Relaxed structures from a DFT study of Rh on Ga's site in Ga3AlAs4 (P-43m)

They can include metastable forms and reference structures, such as a clean host or a free molecule. Learned potentials proposed many of the starting structures, and made any amorphous part.

A periodic cell (Al6As24Ga17Rh, charge -3, net moment 1 μB), relaxed in HSE06:
48
Lattice="-5.6712 -5.6712 5.6712 -5.6712 5.6712 5.6712 -5.6712 0 -11.3425" pbc="T T T"
As -7.066 -1.368 -9.917
Ga -8.462 0.056 -8.424
As -9.89 -1.423 -7.061
As -7.03 1.516 -7.123
Ga -8.486 -2.924 -5.671
Al -5.737 0.039 -5.699
Ga -8.509 2.744 -5.692
As -7.091 -1.428 -4.261
As -9.969 -4.143 -4.233
As -9.945 1.378 -4.232
Rh -11.337 -2.782 -2.841
Ga -5.68 -2.818 -2.827
Ga -8.537 -0.063 -2.784
Ga -2.829 0.017 -2.846
Ga -11.334 2.823 -2.845
As -12.722 1.378 -1.458
As -7.108 -4.243 -1.423
As -9.918 -1.504 -1.417
As -15.574 -1.423 -1.424
As -4.249 -1.394 -1.403
As -7.074 1.447 -1.444
As -9.933 4.305 -1.443
Al -11.288 -0.054 -0.052
Ga -8.483 -2.772 0.016
Al -16.933 0.043 0.016
Al -5.667 0.045 0.011
Ga -8.519 2.864 -0.037
As -9.915 -4.257 1.391
As -12.778 -1.419 1.366
As -9.938 1.445 1.402
As -4.217 1.429 1.405
As -7.078 4.276 1.386
As -7.044 -1.382 1.461
Ga -14.209 0.059 2.733
Ga -11.35 -2.808 2.775
Ga -8.498 0.057 2.83
Ga -5.642 2.858 2.81
Ga -5.65 -2.813 2.876
As -9.955 -1.382 4.197
As -7.052 1.448 4.25
As -7.084 -4.26 4.263
Ga -8.512 -2.772 5.635
Al -11.332 0.044 5.645
Al -5.702 -0.054 5.701
Ga -8.477 2.863 5.686
As -7.069 -1.504 7.062
As -9.92 1.444 7.096
Ga -8.453 -0.065 8.431

A periodic cell (Al6As24Ga17Rh), relaxed in HSE06:
48
Lattice="-5.6712 -5.6712 5.6712 -5.6712 5.6712 5.6712 -5.6712 0 -11.3425" pbc="T T T"
As -7.078 -1.353 -9.914
Ga -8.496 0.076 -8.482
As -7.219 1.586 -6.983
As -9.955 4.284 -7.048
Ga -8.382 -2.798 -5.799
Al -5.689 0.092 -5.703
Al -11.322 -5.579 -5.638
Al -11.329 -0.067 -5.617
Ga -8.626 2.876 -5.546
As -9.785 -4.093 -4.36
As -7.059 -1.389 -4.295
As -9.979 1.397 -4.198
As -12.634 -1.561 -4.112
Ga -8.544 -0.067 -2.851
Rh -11.339 -3.134 -2.839
Ga -14.139 -0.066 -2.821
Ga -2.832 -0.006 -2.836
Ga -5.672 2.835 -2.825
Ga -11.341 2.875 -2.836
As -10.052 -1.562 -1.557
As -12.7 1.395 -1.474
As -4.252 -1.423 -1.413
As -7.124 1.394 -1.441
As -9.932 4.318 -1.427
Al -11.352 -0.067 -0.052
Ga -8.538 -2.848 -0.044
Al -5.688 0.003 -0.01
Ga -8.521 2.849 -0.024
As -9.917 -4.245 1.423
As -12.771 -1.399 1.441
As -7.111 -1.424 1.39
As -9.931 1.384 1.374
As -4.274 1.421 1.413
As -7.084 4.245 1.416
Ga -5.664 -2.835 2.824
Ga -8.505 0.001 2.835
Ga -14.181 0.073 2.814
Ga -11.333 2.837 2.806
Ga -5.674 2.833 2.865
As -7.091 -4.243 4.249
As -4.238 -1.398 4.235
As -9.9 -1.422 4.282
As -12.735 1.424 4.257
As -7.078 1.382 4.298
Ga -8.472 -2.847 5.714
Al -11.325 0.004 5.682
Ga -8.489 2.849 5.695
As -9.886 1.394 7.112

A periodic cell (Al6As24Ga17Rh, charge -2), relaxed in HSE06:
48
Lattice="-5.6712 -5.6712 5.6712 -5.6712 5.6712 5.6712 -5.6712 0 -11.3425" pbc="T T T"
As -7.057 -1.354 -9.91
Ga -8.435 0.115 -8.447
As -9.844 -1.397 -7.084
As -7.039 1.634 -7.12
As -9.937 4.269 -7.056
Ga -8.437 -2.902 -5.715
Al -5.716 0.097 -5.73
Al -11.283 -5.57 -5.627
Al -11.361 -0.103 -5.638
Ga -8.56 2.767 -5.648
As -7.06 -1.405 -4.3
As -9.959 -4.029 -4.237
As -9.962 1.344 -4.214
Ga -5.657 -2.817 -2.857
Rh -11.335 -2.645 -2.842
Ga -8.537 -0.114 -2.8
Ga -2.828 -0.003 -2.846
Ga -11.335 2.828 -2.843
As -12.708 1.344 -1.476
As -7.106 1.413 -1.453
As -9.938 4.322 -1.454
As -4.242 -1.41 -1.402
As -9.844 -1.579 -1.338
Al -11.304 -0.101 -0.053
Ga -8.525 2.861 -0.05
Al -5.674 0.028 0
Ga -8.408 -2.836 0.089
As -9.918 -4.254 1.416
As -12.824 -1.397 1.391
As -9.934 1.416 1.371
As -4.253 1.429 1.407
As -7.083 4.261 1.387
As -7.023 -1.386 1.478
Ga -11.391 -2.813 2.778
Ga -8.498 0.048 2.828
Ga -14.23 0.118 2.756
Ga -5.664 2.857 2.84
Ga -5.607 -2.814 2.873
As -7.079 -4.255 4.234
As -9.976 -1.388 4.177
As -12.742 1.431 4.246
As -7.055 1.419 4.281
Ga -8.589 -2.836 5.562
Al -11.324 0.028 5.654
Ga -8.472 2.859 5.7
As -7.149 -1.582 6.99
As -9.89 1.411 7.106
Ga -8.459 -0.116 8.449

A periodic cell (Al6As24Ga17Rh, charge -2), relaxed in HSE06 with forces of up to 0.14 eV/Å left:
48
Lattice="-5.6712 -5.6712 5.6712 -5.6712 5.6712 5.6712 -5.6712 0 -11.3425" pbc="T T T"
As -7.072 -1.39 -9.921
Ga -8.454 0.057 -8.455
As -6.991 1.527 -7.177
As -9.873 -1.414 -7.068
As -9.925 4.254 -7.085
Al -5.709 0.044 -5.72
Ga -8.496 2.759 -5.715
Al -11.289 -5.626 -5.639
Ga -8.5 -2.909 -5.648
As -7.07 -1.419 -4.274
As -4.247 1.409 -4.27
As -10.006 -4.141 -4.182
As -9.932 1.378 -4.25
Ga -5.663 -2.818 -2.835
Rh -11.334 -2.575 -2.843
Ga -8.518 -0.057 -2.804
Ga -2.828 0.005 -2.846
Ga -11.333 2.825 -2.845
As -7.087 -4.248 -1.425
As -4.241 -1.402 -1.406
As -12.736 1.38 -1.441
As -7.074 1.428 -1.442
As -9.924 4.282 -1.438
As -9.833 -1.48 -1.335
Al -11.298 -0.047 -0.031
Al -5.667 0.025 0.007
Ga -8.51 2.849 -0.034
Ga -8.431 -2.818 0.066
As -12.794 -1.414 1.375
As -9.928 1.437 1.405
As -4.237 1.423 1.406
As -7.084 4.268 1.388
As -7.03 -1.393 1.47
Ga -11.369 -2.817 2.776
Ga -8.497 0.039 2.827
Ga -14.213 0.058 2.765
Ga -5.66 2.854 2.816
Ga -5.63 -2.819 2.876
As -9.967 -1.393 4.183
As -7.064 1.439 4.25
As -7.079 -4.263 4.251
Ga -8.565 -2.818 5.585
Al -11.33 0.024 5.648
Al -5.698 -0.05 5.684
Ga -8.486 2.849 5.686
As -7.162 -1.482 6.989
As -9.922 1.429 7.095
Ga -8.478 -0.057 8.454

A periodic cell (Al6As24Ga17Rh, charge -1, net moment 1 μB), relaxed in HSE06:
48
Lattice="-5.6712 -5.6712 5.6712 -5.6712 5.6712 5.6712 -5.6712 0 -11.3425" pbc="T T T"
As -7.068 -1.341 -9.905
Ga -8.483 0.097 -8.46
As -9.889 -1.391 -7.092
As -7.193 1.58 -6.974
Ga -8.372 -2.816 -5.783
Al -5.692 0.097 -5.692
Al -11.305 -5.577 -5.646
Al -11.356 -0.081 -5.612
Ga -8.625 2.856 -5.554
As -9.803 -4.095 -4.364
As -7.051 -1.388 -4.278
As -12.671 -1.594 -4.181
As -9.976 1.374 -4.188
Ga -14.114 -0.093 -2.862
Rh -11.33 -3.113 -2.831
Ga -8.553 -0.094 -2.804
Ga -2.826 0.004 -2.831
Ga -5.688 2.843 -2.844
Ga -11.335 2.866 -2.832
As -9.995 -1.588 -1.477
As -12.689 1.373 -1.475
As -7.068 -4.237 -1.398
As -15.618 -1.389 -1.389
As -4.245 -1.411 -1.4
As -7.116 1.404 -1.439
As -9.929 4.327 -1.428
Ga -8.498 -2.807 0.005
Al -11.312 -0.079 -0.047
Al -5.681 0.019 0.004
Ga -8.519 2.859 -0.025
As -9.906 -4.238 1.428
As -12.783 -1.39 1.433
As -7.069 -1.409 1.434
As -9.93 1.405 1.387
As -4.254 1.434 1.405
As -7.08 4.257 1.412
Ga -8.498 0.022 2.84
Ga -14.186 0.098 2.801
Ga -11.331 2.844 2.826
Ga -5.638 -2.828 2.851
Ga -5.664 2.839 2.854
As -9.93 -1.406 4.245
As -7.091 -4.236 4.253
As -7.066 1.403 4.296
Ga -8.499 -2.803 5.673
Al -11.318 0.019 5.679
Ga -8.477 2.86 5.705
As -9.88 1.405 7.119

A periodic cell (Al6As24Ga17Rh, charge +2), relaxed in DD-RSH-CAM:
48
Lattice="-5.6712 -5.6712 5.6712 -5.6712 5.6712 5.6712 -5.6712 0 -11.3425" pbc="T T T"
As -7.066 1.468 -7.135
Ga -8.516 -2.773 -5.681
Al -11.305 0.004 -5.667
Al -5.615 0.027 -5.685
Ga -8.516 2.896 -5.658
As -7.076 -1.384 -4.287
As -9.923 1.429 -4.268
As -9.991 -4.18 -4.189
As -12.712 -1.473 -4.196
As -4.262 1.428 -4.235
Ga -8.5 0.012 -2.891
Rh -11.363 -2.83 -2.819
Ga -14.195 0.006 -2.78
Ga -2.842 -0.015 -2.836
Ga -11.351 2.844 -2.834
Ga -5.683 2.836 -2.812
As -9.987 -1.47 -1.474
As -15.628 -1.382 -1.377
As -4.264 -1.423 -1.418
As -12.782 1.435 -1.398
As -7.11 1.394 -1.415
As -9.932 4.244 -1.408
Ga -8.503 -2.891 -0.002
Al -11.4 0.003 -0.005
Al -5.686 -0.015 -0.013
Al -0.076 0.029 0.02
Ga -8.508 2.82 0.006
As -12.774 -1.387 1.441
As -7.112 -1.417 1.392
As -9.929 1.38 1.393
As -4.301 1.42 1.419
As -7.094 4.245 1.418
Ga -5.673 -2.84 2.806
Ga -8.514 -0.018 2.836
Ga -2.843 0.008 2.775
Ga -11.333 2.834 2.808
Ga -14.196 0.016 2.897
Ga -5.696 2.839 2.864
As -7.094 -4.24 4.238
As -4.265 -1.395 4.239
As -9.921 -1.415 4.277
As -12.729 1.417 4.253
As -7.097 1.382 4.277
Ga -8.527 -2.887 5.67
Al -11.346 -0.015 5.687
Ga -8.522 2.82 5.661
As -9.914 1.391 7.084
As -7.101 4.241 7.083

A periodic cell (Al6As24Ga17Rh, charge +1, net moment 1 μB), relaxed in DD-RSH-CAM:
48
Lattice="-5.6712 -5.6712 5.6712 -5.6712 5.6712 5.6712 -5.6712 0 -11.3425" pbc="T T T"
As -7.084 -1.392 -9.923
As -7.137 1.523 -7.063
As -9.954 4.285 -7.049
Ga -8.449 -2.794 -5.732
Al -5.646 0.057 -5.702
Al -11.363 -5.614 -5.641
Al -11.31 -0.034 -5.641
Ga -8.561 2.882 -5.611
As -9.876 -4.149 -4.272
As -7.058 -1.387 -4.295
As -12.69 -1.499 -4.158
As -9.945 1.413 -4.238
Ga -8.509 -0.023 -2.878
Rh -11.342 -2.938 -2.832
Ga -14.173 -0.02 -2.796
Ga -2.832 -0.014 -2.837
Ga -5.667 2.831 -2.82
Ga -11.341 2.857 -2.835
As -9.999 -1.498 -1.505
As -4.254 -1.425 -1.414
As -12.736 1.415 -1.433
As -7.11 1.395 -1.428
As -9.925 4.279 -1.42
Ga -8.511 -2.875 -0.024
Al -11.373 -0.031 -0.026
Al -5.682 -0.006 -0.015
Ga -8.51 2.834 -0.009
As -9.92 -4.25 1.424
As -12.76 -1.4 1.437
As -7.105 -1.42 1.388
As -9.925 1.377 1.383
As -4.284 1.413 1.414
As -7.08 4.243 1.416
Ga -5.67 -2.838 2.818
Ga -8.504 -0.012 2.835
Ga -2.831 0.036 2.819
Ga -11.326 2.835 2.806
Ga -14.175 0.036 2.853
Ga -5.679 2.832 2.864
As -7.087 -4.249 4.247
As -4.249 -1.401 4.239
As -9.907 -1.419 4.281
As -12.721 1.416 4.254
As -7.08 1.376 4.289
Ga -8.497 -2.873 5.691
Al -11.329 -0.006 5.686
Ga -8.498 2.833 5.677
As -9.901 1.397 7.098

A periodic cell (Al6As24Ga17Rh, net moment 2 μB), relaxed in DD-RSH-CAM:
48
Lattice="-5.6712 -5.6712 5.6712 -5.6712 5.6712 5.6712 -5.6712 0 -11.3425" pbc="T T T"
As -7.076 -1.387 -9.917
Ga -8.481 0.058 -8.504
As -9.892 -1.395 -7.091
As -7.102 1.529 -7.069
Ga -8.448 -2.827 -5.716
Al -5.662 0.058 -5.698
Al -11.345 -5.613 -5.645
Al -11.343 -0.053 -5.648
Ga -8.563 2.848 -5.627
As -9.913 -4.141 -4.267
As -7.058 -1.394 -4.286
As -9.949 1.381 -4.235
As -4.25 1.416 -4.243
Rh -11.343 -2.833 -2.83
Ga -14.156 -0.055 -2.837
Ga -8.525 -0.058 -2.837
Ga -2.833 -0.013 -2.836
Ga -11.34 2.839 -2.836
Ga -5.697 2.835 -2.848
As -9.917 -1.524 -1.394
As -4.25 -1.423 -1.404
As -12.731 1.383 -1.436
As -7.106 1.393 -1.432
As -9.932 4.284 -1.426
Ga -8.46 -2.856 0.043
Al -11.339 -0.05 -0.019
Al -5.677 0 -0.004
Ga -8.515 2.836 -0.02
As -12.788 -1.395 1.423
As -7.061 -1.411 1.435
As -9.93 1.396 1.391
As -4.272 1.419 1.408
As -7.085 4.247 1.407
Ga -5.64 -2.834 2.846
Ga -8.505 0.002 2.835
Ga -14.198 0.06 2.831
Ga -11.329 2.838 2.821
Ga -5.678 2.835 2.851
As -7.085 -4.254 4.242
As -9.95 -1.41 4.236
As -12.735 1.42 4.262
As -7.077 1.393 4.281
As -4.282 4.278 4.283
Ga -8.548 -2.855 5.625
Al -11.334 0.001 5.676
Ga -8.493 2.836 5.689
As -7.099 -1.527 7.073
As -9.904 1.396 7.102

A periodic cell (Al6As24Ga17Rh, charge -1, net moment 3 μB), relaxed in DD-RSH-CAM:
48
Lattice="-5.6712 -5.6712 5.6712 -5.6712 5.6712 5.6712 -5.6712 0 -11.3425" pbc="T T T"
As -7.081 -1.406 -9.928
Ga -8.497 -0.004 -8.474
As -9.934 -1.422 -7.068
As -7.075 1.412 -7.09
As -9.918 4.249 -7.093
Ga -8.513 -2.867 -5.66
Al -5.695 -0.002 -5.673
Ga -8.498 2.804 -5.683
As -12.745 -1.418 -4.251
As -9.931 1.411 -4.252
As -4.25 1.407 -4.27
As -9.938 -4.253 -4.247
As -7.091 -1.424 -4.248
Rh -11.344 -2.835 -2.831
Ga -5.68 -2.834 -2.822
Ga -8.515 -0.008 -2.819
Ga -2.833 0.003 -2.836
Ga -11.34 2.832 -2.835
As -7.099 -4.262 -1.413
As -9.935 -1.417 -1.42
As -4.256 -1.409 -1.405
As -12.749 1.411 -1.417
As -7.073 1.423 -1.421
As -9.928 4.266 -1.414
Ga -8.515 -2.81 -0.011
Al -16.985 0 0.005
Al -11.324 -0.005 -0.01
Al -5.669 0.011 0.008
Ga -8.509 2.836 -0.008
As -12.748 -1.422 1.398
As -7.079 -1.411 1.422
As -9.933 1.425 1.422
As -4.238 1.409 1.412
As -7.081 4.261 1.405
Ga -11.332 -2.833 2.818
Ga -14.185 -0.002 2.802
Ga -8.504 0.01 2.835
Ga -5.656 2.838 2.822
Ga -5.676 -2.834 2.853
As -9.93 -1.41 4.249
As -7.074 1.426 4.249
As -7.087 -4.265 4.269
Ga -8.493 -2.81 5.679
Al -11.341 0.011 5.664
Al -5.686 -0.004 5.683
Ga -8.5 2.836 5.677
As -9.935 1.422 7.091
Ga -8.493 -0.008 8.489

A periodic cell (Al6As24Ga17Rh, charge -2, net moment 2 μB), relaxed in DD-RSH-CAM:
48
Lattice="-5.6712 -5.6712 5.6712 -5.6712 5.6712 5.6712 -5.6712 0 -11.3425" pbc="T T T"
As -7.072 -1.366 -9.916
Ga -8.503 0.029 -8.442
As -9.937 -1.419 -7.069
As -7.156 1.446 -7.005
Ga -8.452 -2.86 -5.716
Al -5.722 0.03 -5.667
Al -11.379 -0.035 -5.628
Ga -8.557 2.81 -5.629
As -9.852 -4.222 -4.336
As -12.663 -1.492 -4.18
As -7.086 -1.417 -4.244
As -9.96 1.397 -4.221
Rh -11.34 -3.061 -2.836
Ga -5.686 -2.837 -2.823
Ga -8.551 -0.047 -2.788
Ga -2.834 0.007 -2.835
Ga -11.341 2.843 -2.835
As -10.016 -1.492 -1.494
As -12.72 1.395 -1.45
As -7.104 -4.254 -1.401
As -4.262 -1.406 -1.401
As -7.088 1.426 -1.429
As -9.938 4.307 -1.425
Ga -8.546 -2.769 -0.04
Al -16.96 0.032 -0.001
Al -11.3 -0.036 -0.043
Al -5.679 0.023 0.01
Ga -8.522 2.858 -0.021
As -9.91 -4.253 1.399
As -12.745 -1.419 1.397
As -7.086 -1.409 1.422
As -9.939 1.427 1.408
As -4.234 1.418 1.403
As -7.078 4.266 1.402
Ga -11.334 -2.832 2.815
Ga -14.177 0.029 2.772
Ga -8.505 0.026 2.836
Ga -5.652 2.836 2.824
Ga -5.675 -2.833 2.856
As -7.1 -4.253 4.273
As -9.925 -1.408 4.251
As -7.068 1.427 4.264
Ga -8.464 -2.768 5.71
Al -11.332 0.023 5.663
Ga -8.488 2.858 5.691
As -9.92 1.425 7.099
Ga -8.457 -0.048 8.457
As -9.923 -1.416 9.917

A periodic cell (Al6As24Ga17Rh, charge -3, net moment 1 μB), relaxed in DD-RSH-CAM:
48
Lattice="-5.6712 -5.6712 5.6712 -5.6712 5.6712 5.6712 -5.6712 0 -11.3425" pbc="T T T"
As -7.063 -1.364 -9.92
Ga -8.461 0.056 -8.423
As -9.889 -1.42 -7.057
As -7.02 1.508 -7.125
Ga -8.491 -2.93 -5.666
Al -5.74 0.036 -5.697
Ga -8.504 2.74 -5.697
As -7.091 -1.429 -4.262
As -9.981 -4.147 -4.228
As -9.946 1.377 -4.238
Rh -11.341 -2.78 -2.838
Ga -5.682 -2.819 -2.825
Ga -8.539 -0.062 -2.785
Ga -2.829 0.016 -2.846
Ga -11.334 2.825 -2.845
As -12.719 1.377 -1.454
As -7.108 -4.246 -1.419
As -9.925 -1.497 -1.417
As -15.574 -1.422 -1.423
As -4.252 -1.393 -1.399
As -7.071 1.443 -1.444
As -9.936 4.309 -1.44
Ga -8.487 -2.769 0.014
Al -11.286 -0.051 -0.049
Al -16.929 0.042 0.015
Al -5.667 0.045 0.011
Ga -8.52 2.863 -0.04
As -9.917 -4.261 1.387
As -12.779 -1.415 1.362
As -9.94 1.445 1.402
As -4.217 1.427 1.401
As -7.076 4.278 1.382
As -7.041 -1.382 1.459
Ga -14.212 0.06 2.732
Ga -11.351 -2.807 2.772
Ga -8.498 0.056 2.83
Ga -5.641 2.859 2.808
Ga -5.648 -2.814 2.879
As -9.958 -1.382 4.199
As -7.05 1.449 4.25
As -7.082 -4.264 4.267
Ga -8.508 -2.769 5.637
Al -11.332 0.044 5.645
Al -5.702 -0.05 5.696
Ga -8.477 2.863 5.689
As -7.06 -1.497 7.059
As -9.922 1.439 7.096
Ga -8.45 -0.065 8.432

A periodic cell (Al6As24Ga17Rh, charge -4), relaxed in DD-RSH-CAM:
48
Lattice="-5.6712 -5.6712 5.6712 -5.6712 5.6712 5.6712 -5.6712 0 -11.3425" pbc="T T T"
As -7.061 -1.389 -9.918
Ga -8.462 0.004 -8.392
As -6.971 1.458 -7.169
As -9.924 -1.458 -7.033
Ga -8.453 2.706 -5.751
Al -5.759 -0.009 -5.693
Ga -8.537 -2.962 -5.614
As -9.923 1.38 -4.258
As -4.244 1.387 -4.304
As -10.011 -4.22 -4.195
As -12.661 -1.497 -4.201
As -7.115 -1.453 -4.236
Rh -11.328 -2.849 -2.851
Ga -5.702 -2.84 -2.807
Ga -8.557 -0.059 -2.765
Ga -2.829 0.007 -2.845
Ga -11.33 2.791 -2.845
As -15.55 -1.453 -1.454
As -10.007 -1.499 -1.486
As -7.136 -4.275 -1.423
As -4.257 -1.404 -1.399
As -12.735 1.385 -1.431
As -7.052 1.441 -1.435
As -9.933 4.283 -1.437
Al -11.275 -0.044 -0.056
Ga -8.545 -2.753 -0.048
Al -16.906 -0.012 0.007
Al -5.661 0.035 0.021
Ga -8.516 2.85 -0.033
As -12.736 -1.463 1.34
As -7.067 -1.397 1.442
As -9.944 1.445 1.419
As -4.185 1.398 1.406
As -7.069 4.267 1.385
Ga -14.198 -0.003 2.704
Ga -11.316 -2.826 2.778
Ga -8.496 0.051 2.833
Ga -5.623 2.831 2.791
Ga -5.678 -2.828 2.88
As -9.929 -1.398 4.223
As -7.046 1.446 4.242
As -7.078 -4.291 4.285
Al -11.338 0.035 5.637
Ga -8.444 -2.757 5.697
Al -5.714 -0.049 5.714
Ga -8.479 2.852 5.686
As -9.943 1.442 7.089
Ga -8.437 -0.052 8.42

A periodic cell (Al6As24Ga17Rh), relaxed in DD-RSH-CAM:
48
Lattice="-5.6712 -5.6712 5.6712 -5.6712 5.6712 5.6712 -5.6712 0 -11.3425" pbc="T T T"
As -7.07 -1.341 -9.91
Ga -8.495 0.088 -8.481
As -7.205 1.59 -6.98
As -9.955 4.286 -7.045
Ga -8.387 -2.794 -5.8
Al -5.689 0.099 -5.695
Al -11.324 -5.574 -5.647
Al -11.324 -0.071 -5.614
Ga -8.621 2.881 -5.545
As -9.801 -4.089 -4.364
As -7.058 -1.386 -4.299
As -9.977 1.397 -4.204
As -12.621 -1.576 -4.12
Ga -8.556 -0.078 -2.853
Rh -11.338 -3.135 -2.838
Ga -14.127 -0.077 -2.821
Ga -2.832 -0.007 -2.835
Ga -5.679 2.83 -2.814
Ga -11.34 2.875 -2.835
As -10.063 -1.574 -1.547
As -12.702 1.395 -1.468
As -4.255 -1.428 -1.416
As -7.136 1.381 -1.436
As -9.941 4.331 -1.43
Al -11.357 -0.071 -0.053
Ga -8.535 -2.849 -0.04
Al -5.685 0.002 -0.016
Ga -8.525 2.856 -0.029
As -9.919 -4.242 1.429
As -12.769 -1.393 1.447
As -7.104 -1.416 1.386
As -9.929 1.376 1.362
As -4.282 1.421 1.409
As -7.082 4.242 1.418
Ga -5.657 -2.839 2.813
Ga -8.505 0.001 2.836
Ga -14.183 0.087 2.813
Ga -11.332 2.831 2.797
Ga -5.676 2.828 2.873
As -7.088 -4.239 4.243
As -4.241 -1.394 4.23
As -9.908 -1.415 4.285
As -12.726 1.424 4.262
As -7.078 1.373 4.311
Ga -8.475 -2.848 5.71
Al -11.327 0.003 5.688
Ga -8.484 2.856 5.698
As -9.874 1.383 7.106

A periodic cell (Al6As24Ga17Rh, charge -2), relaxed in DD-RSH-CAM:
48
Lattice="-5.6712 -5.6712 5.6712 -5.6712 5.6712 5.6712 -5.6712 0 -11.3425" pbc="T T T"
As -7.053 -1.347 -9.912
Ga -8.43 0.12 -8.445
As -9.84 -1.391 -7.081
As -7.028 1.642 -7.125
As -9.938 4.273 -7.051
Ga -8.437 -2.906 -5.714
Al -5.72 0.101 -5.733
Al -11.278 -5.565 -5.624
Al -11.364 -0.106 -5.639
Ga -8.56 2.763 -5.65
As -7.058 -1.401 -4.305
As -4.251 1.412 -4.257
As -9.97 -4.02 -4.232
As -9.966 1.339 -4.217
Ga -5.659 -2.816 -2.859
Rh -11.335 -2.632 -2.842
Ga -8.543 -0.119 -2.799
Ga -2.828 -0.005 -2.846
Ga -11.335 2.83 -2.843
As -12.704 1.339 -1.474
As -7.106 1.407 -1.454
As -9.941 4.328 -1.451
As -4.245 -1.41 -1.399
As -9.848 -1.584 -1.333
Al -11.302 -0.103 -0.052
Ga -8.527 2.861 -0.053
Al -5.674 0.028 -0.001
Ga -8.405 -2.838 0.094
As -12.827 -1.391 1.387
As -9.938 1.414 1.368
As -4.255 1.425 1.406
As -7.08 4.261 1.383
As -7.017 -1.384 1.48
Ga -11.396 -2.814 2.774
Ga -8.497 0.049 2.828
Ga -14.236 0.124 2.753
Ga -5.662 2.858 2.841
Ga -5.602 -2.815 2.877
As -7.075 -4.26 4.237
As -9.982 -1.385 4.175
As -12.74 1.426 4.248
As -7.052 1.417 4.285
Ga -8.592 -2.838 5.558
Al -11.323 0.028 5.655
Ga -8.471 2.859 5.704
As -7.145 -1.588 6.985
As -9.89 1.405 7.107
Ga -8.453 -0.121 8.449

A periodic cell (Al6As24Ga17Rh, charge -2, net moment 2 μB), relaxed in DD-RSH-CAM:
48
Lattice="-5.6712 -5.6712 5.6712 -5.6712 5.6712 5.6712 -5.6712 0 -11.3425" pbc="T T T"
As -7.069 -1.396 -9.925
Ga -8.45 0.04 -8.449
As -6.982 1.5 -7.172
As -9.882 -1.411 -7.057
Al -5.711 0.03 -5.717
Ga -8.485 2.754 -5.723
Al -11.286 -5.641 -5.643
Ga -8.513 -2.916 -5.639
As -7.083 -1.413 -4.274
As -9.927 1.38 -4.256
As -4.251 1.406 -4.274
As -10.016 -4.169 -4.187
Ga -5.675 -2.81 -2.833
Rh -11.334 -2.587 -2.841
Ga -8.512 -0.038 -2.797
Ga -2.828 0.005 -2.845
Ga -11.334 2.82 -2.844
As -15.583 -1.411 -1.415
As -4.249 -1.403 -1.402
As -12.74 1.381 -1.434
As -7.06 1.433 -1.434
As -9.927 4.276 -1.435
As -9.838 -1.444 -1.328
Ga -8.445 -2.819 0.048
Al -11.296 -0.028 -0.022
Al -5.663 0.022 0.011
Ga -8.511 2.845 -0.031
As -12.786 -1.412 1.365
As -9.935 1.442 1.411
As -4.234 1.415 1.413
As -7.077 4.267 1.385
As -7.037 -1.398 1.463
Ga -11.362 -2.812 2.773
Ga -14.218 0.042 2.757
Ga -8.498 0.036 2.827
Ga -5.648 2.862 2.815
Ga -5.634 -2.814 2.879
As -9.96 -1.397 4.191
As -12.761 1.416 4.24
As -7.059 1.443 4.241
As -7.073 -4.265 4.254
Ga -8.551 -2.819 5.603
Al -11.336 0.022 5.644
Al -5.7 -0.029 5.675
Ga -8.486 2.845 5.682
As -7.155 -1.448 6.982
As -9.934 1.431 7.086
Ga -8.482 -0.039 8.447

A periodic cell (Al6As24Ga17Rh, charge -1, net moment 1 μB), relaxed in DD-RSH-CAM with forces of up to 0.13 eV/Å left:
48
Lattice="-5.6712 -5.6712 5.6712 -5.6712 5.6712 5.6712 -5.6712 0 -11.3425" pbc="T T T"
As -7.065 -1.335 -9.908
Ga -8.479 0.102 -8.46
As -9.891 -1.383 -7.091
As -7.198 1.584 -6.961
Ga -8.363 -2.809 -5.792
Al -5.694 0.1 -5.691
Al -11.303 -5.574 -5.646
Al -11.363 -0.085 -5.609
Ga -8.633 2.864 -5.545
As -9.8 -4.091 -4.378
As -7.048 -1.381 -4.279
As -12.661 -1.604 -4.177
As -9.982 1.367 -4.188
Ga -14.108 -0.099 -2.867
Rh -11.33 -3.141 -2.83
Ga -8.559 -0.099 -2.8
Ga -2.827 0.003 -2.831
Ga -5.69 2.843 -2.845
Ga -11.335 2.868 -2.832
As -10.006 -1.598 -1.48
As -12.683 1.366 -1.475
As -7.067 -4.237 -1.394
As -15.621 -1.382 -1.389
As -4.247 -1.409 -1.396
As -7.115 1.399 -1.439
As -9.932 4.333 -1.425
Ga -8.5 -2.802 0.005
Al -11.305 -0.084 -0.049
Al -5.681 0.019 0.004
Ga -8.52 2.859 -0.027
As -9.907 -4.239 1.425
As -12.78 -1.381 1.432
As -7.065 -1.406 1.433
As -9.933 1.402 1.383
As -4.255 1.433 1.401
As -7.077 4.259 1.409
Ga -8.498 0.022 2.84
Ga -14.19 0.104 2.8
Ga -11.331 2.844 2.826
Ga -5.636 -2.827 2.852
Ga -5.664 2.839 2.854
As -9.934 -1.404 4.246
As -7.089 -4.237 4.255
As -7.063 1.4 4.299
Ga -8.497 -2.799 5.673
Al -11.318 0.019 5.679
Ga -8.476 2.86 5.706
As -9.881 1.4 7.118
